crystal, space group, system, functional, remark, lowest Xe ion impact energy that can deliver the threshold recoil for any residual damage [eV], minimum electron kinetic energy to reach the recoil threshold for any residual lattice damage [keV]
GaSb, F-43m, "recoiling Ga atom, bonded to 4 Sb, 144-atom cell at 0 K, kicked along [-1 0.15 0.55], 46° from pointing at a bonded neighbour, on a line that passes 1.2 Å from the Sb atom 4.9 Å ahead", r²SCAN molecular dynamics, not checked against measurements; the atoms were still rearranging at a trajectory's end; from the kinematics of one head-on collision with a free atom, 26.2, 504